r2SCAN+rVV10 run on CsNaLa2O4 (Pmc21) finished: E_f = -2.81 eV/atom
r2SCAN+U run on CrTiO4 (I4_1md, #109) finished: E_f = -2.64 eV/atom
r2SCAN+U run on Ac2NiMnO6 (P-3m1, #164) finished: E_f = -2.81 eV/atom
r2SCAN meta-GGA run on La2Pt2Cd (P4/mbm, #127) finished: E_f = -1.08 eV/atom
r2SCAN meta-GGA run on TaV2B4S (P-6m2, #187) finished: E_f = -0.81 eV/atom
r2SCAN+rVV10 run on BaPbBi2 (P4/mmm, #123) finished: E_f = -0.55 eV/atom
r2SCAN meta-GGA run on Ni2PtZn5 (I4/mmm, #139) finished: E_f = -0.34 eV/atom
r2SCAN meta-GGA run on MgMoN2 (R3m, #160) finished: E_f = -1.03 eV/atom
DFT (PBEsol) run on Ra3Pr4O9 (R3, #146) finished: E_f = -2.95 eV/atom
r2SCAN+rVV10 run on Rb2MoO2S2 (C2/c, #15) finished: E_f = -1.73 eV/atom
r2SCAN meta-GGA run on V2RuB2 (P4/mbm, #127) finished: E_f = -0.67 eV/atom
r2SCAN meta-GGA run on CeMgF6 (Fm-3m, #225) finished: E_f = -3.89 eV/atom
r2SCAN meta-GGA run on KCu4Te3S (R-3m, #166) finished: E_f = -0.33 eV/atom
HSE06+D3 run on Hg4S3 (C2, #5) finished: E_f = -0.20 eV/atom
r2SCAN+rVV10 run on RbZnAuS2 (Cmme, #67) finished: E_f = -0.89 eV/atom
DFT (PBE) run on Ba2FeUO6 (Fm-3m, #225) finished: E_f = -2.68 eV/atom